Computed values

iron aluminum silicide Fe5AlSi4 (P4/mmm), (101) slab, 8.1 Å thick film; r2SCAN meta-GGA (remark: doubtful: this method may have relaxed the cell to another structure than the given one); surface energy 2.57 J/m^2
hafnium iron silicide Hf4FeSi (P4/mcc), (101) slab, 4.1 Å thick film; r²SCAN+rVV10; surface energy 2.27 J/m^2
Co-Pt compound CoPt (P4/nmm), (101) slab, 10.0 Å thick film; PET-OMat-S (machine-learned potential); surface energy 1.89 J/m^2
Mn-Fe-Co compound MnFe2Co (Pmm2), (110) slab, 7.9 Å thick film; HSE06 hybrid DFT (remark: doubtful: it includes the strain energy of another functional's geometry); surface energy 1.93 J/m^2
Mo-Pt compound MoPt2 (Immm), (100) slab, 9.6 Å thick film; r2SCAN meta-GGA; surface energy 2.43 J/m^2
Y-Sn compound Y3Sn7 (Cmmm), (010) slab, 13.1 Å thick film; r2SCAN meta-GGA; surface energy 1.08 J/m^2
strontium zinc phosphide SrZn2P2 (P-3m1), (11-20) slab, 4.0 Å thick film; HSE06 hybrid DFT; surface energy 0.67 J/m^2
Au-Cu compound Au6Cu7 (R-3m), (10-11) slab, 8.4 Å thick film; HSE06 hybrid DFT (remark: doubtful: it includes the strain energy of another functional's geometry); surface energy 1.03 J/m^2
V2CS (R-3m), (11-20) slab, 7.6 Å thick film; r2SCAN meta-GGA; surface energy 2.17 J/m^2
silver mercury aluminum sulfide AgHg2AlS4 (I-42m), (100) slab, 5.8 Å thick film; PET-OMat-S (machine-learned potential); surface energy 0.30 J/m^2
cesium vanadium sulfide CsVS3 (P-1), (100) slab, 10.3 Å thick film; DFT (PBEsol); surface energy 0.22 J/m^2
calcium iridium nickel phosphide CaIrNiP2 (I-4m2), (100) slab, 9.9 Å thick film; TM (remark: doubtful: it includes the strain energy of another functional's geometry); surface energy 1.32 J/m^2
iridium indium oxide IrIn2O6 (P4_2/mnm), (001) slab, 4.9 Å thick film; r2SCAN meta-GGA; surface energy 1.79 J/m^2
samarium bismuth oxide Sm2BiO2 (I4/mmm), (101) slab, 11.3 Å thick film; SevenNet-0 (machine-learned potential); surface energy 0.67 J/m^2
Co-Ni-Zn compound CoNi2Zn (R-3m), (11-20) slab, 5.0 Å thick film; HSE06 hybrid DFT (remark: doubtful: it includes the strain energy of another functional's geometry); surface energy 1.31 J/m^2
Sc6Sn2Si (P-62m), (10-10) surface, 13.3 Å film; r²SCAN+SOC (remark: doubtful: it includes the strain energy of another functional's geometry); surface energy 1.37 J/m^2
Sc-Sn-Bi compound Sc5SnBi4 (I4/m), (110) slab, 6.6 Å thick film; BEEF-vdW (remark: doubtful: it includes the strain energy of another functional's geometry); surface energy 0.73 J/m^2
Mg-Cu compound MgCu5 (C2/m), (110) slab, 10.0 Å thick film; HSE06 hybrid DFT (remark: doubtful: it includes the strain energy of another functional's geometry); surface energy 1.39 J/m^2
zirconium aluminum silicide Zr2AlSi2 (C2/c), (010) slab, 5.2 Å thick film; optB88-vdW (remark: doubtful: it includes the strain energy of another functional's geometry); surface energy 1.84 J/m^2
rhodium zinc antimonide Rh4Zn3Sb (I4/mmm), (100) slab, 10.8 Å thick film; r²SCAN+D3(BJ); surface energy 2.00 J/m^2
cesium sodium iron hydride Cs2NaFeH6 (P-3m1), (11-20) slab, 12.3 Å thick film; PET-OMat-S (machine-learned potential); surface energy 0.19 J/m^2
Mg-Zn-Sn compound Mg3Zn2Sn (P4/mmm), (110) slab, 9.4 Å thick film; DFT (PBEsol); surface energy 0.69 J/m^2
yttrium palladium germanide Y2PdGe (P2_1/m), (001) slab, 14.5 Å thick film; r2SCAN meta-GGA; surface energy 1.31 J/m^2
Cs2Cu2SSe (Amm2), (010) surface, 8.0 Å film; DFT (PBEsol); surface energy 0.32 J/m^2
scandium oxide ScO2 (C2/m), (010) slab, 10.1 Å thick film; DFT-LDA (remark: doubtful: it includes the strain energy of another functional's geometry); surface energy 1.66 J/m^2
RuSn (Pm-3m), (110) surface, 4.5 Å film; r2SCAN meta-GGA; surface energy 1.30 J/m^2
Mn2Ge (P63/mmc), (10-10) surface, 3.6 Å film; DFT (PBEsol); surface energy 1.95 J/m^2
strontium zinc germanide SrZn2Ge2 (P4/nmm), (100) slab, 6.5 Å thick film; HSE12s (remark: doubtful: it includes the strain energy of another functional's geometry); surface energy 0.79 J/m^2
MgCd4S3Se2 (R3m), (11-20) slab, 4.2 Å thick film; r²SCAN+D3(BJ); surface energy 0.48 J/m^2
Mo-Rh-Co compound MoRhCo2 (P3m1), (11-20) slab, 5.3 Å thick film; r²SCAN+rVV10 (remark: doubtful: it includes the strain energy of another functional's geometry); surface energy 2.70 J/m^2
Mn-Au-Ag compound MnAu2Ag6 (C2/m), (001) slab, 18.1 Å thick film; DFT (PBEsol); surface energy 1.11 J/m^2
Au-In compound Au2In (I4/mcm), (101) slab, 9.1 Å thick film; HSE12s (remark: doubtful: it includes the strain energy of another functional's geometry); surface energy 0.70 J/m^2